crystal & space group & system & method & remark & electron affinity χ [eV] \\
\hline
Tl$_{2}$GeF$_{6}$ & P-3m1 & (11-20) face, thickness t = 5.8 Å & DFT (PBEsol) & - & 2.8 \\
ordered ScSBr$_{0.5}$I$_{0.5}$ & Pmm2 & freestanding sheet, 2L & HSEsol & doubtful & 4.0 \\
InSe$_{3}$ & P1 & freestanding sheet, 2L & HISS & doubtful & 3.8 \\
RbCu$_{2}$I$_{3}$ & Pnma & (100) face, thickness t = 13.9 Å & DFT (r2SCAN) & - & 1.9 \\
ScOCl & - & Br substituting for Cl in a sheet, 1 in 8 & DFT (PBEsol) & - & 4.0 \\
Cd3Zn3S4Se2 & C2 & (100) surface, 6.0 Å film & DFT-LDA & - & 4.1 \\
MgCd$_{2}$S$_{3}$ & Cmc2$_{1}$ & (100) face, thickness t = 18.4 Å & r2SCAN+D3(BJ) & - & 4.0 \\
VPt3S2Se6 & - & Rh substituting for Pt (site 3 of 3) in a sheet, 16.7% Rh & WC & - & 5.2 \\
Mg3N2 & P63/mmc & (10-10) surface, 9.0 Å film & HSE12 & - & 2.5 \\
CsO$_{2}$Cl & Cmcm & (100) face, thickness t = 16.2 Å & DFT (r2SCAN) & - & 2.1 \\
Cs$_{2}$Te$_{3}$ & Cmc2$_{1}$ & (110) face, thickness t = 6.9 Å & HSE06@PBE & - & 2.6 \\
Ag$_{2}$BiSbSe$_{4}$ & Imma & (110) face, thickness t = 11.4 Å & DFT (r2SCAN) & - & 3.8 \\
PbZrO$_{3}$ & P2$_{1}$/c & (110) face, thickness t = 8.7 Å & DFT (r2SCAN) & - & 2.6 \\
Sb$_{2}$SeTe$_{2}$ & P-1 & freestanding sheet, layer number N = 1 & r2SCAN+D3(BJ) & - & 4.3 \\
KCoCl$_{3}$ & P6$_{3}$/mmc & (10-10) face, thickness t = 11.8 Å & SCAN+rVV10 & - & 3.9 \\
BiSbTe$_{3}$ & R3m & freestanding sheet, 2L & r2SCAN+D3(BJ) & doubtful & 4.4 \\